When Nb on Hf's site next to Y on Hf's site in monoclinic HfO2 (P21/c) (charge -1, spin 1/2, about C1 symmetry, nucleus: O with 1 Nb at 2.02 Å and 2 Hf at 2.07 to 2.12 Å, 2.02 Å from the atom with the most spin) is calculated with DD-PBE0 on HSE06 geometries (remark: the sign means little, as η is near 1), the oxygen-17 quadrupole coupling constant (QCC) is -1.55 MHz.
When La on Al's site next to interstitial O in α-Al2O3 (R-3c) (charge +2, spin 1, about C1 symmetry, nucleus: O with 4 Al at 1.86 to 2.02 Å, 4.81 Å from the atom with the most spin) is calculated with r²SCAN on HSE06 geometries, the oxygen-17 quadrupole coupling constant (QCC) is 1.33 MHz and the N↑ − N↓ in the atom's Voronoi cell is 0.116 electrons.
When a tin substitutional on zirconium in monoclinic zirconia (#14) (charge -1, spin 1/2, about C1 symmetry, nucleus: O with 2 Zr at 2.01 to 2.12 Å and 1 Sn at 2.07 Å, 2.07 Å from the atom with the most spin) is calculated with r²SCAN on HSE06 geometries (remark: this charge is never the stable one), the oxygen-17 quadrupole coupling constant (QCC) is -2.01 MHz and the N↑ − N↓ in the atom's Voronoi cell is 0.060 electrons.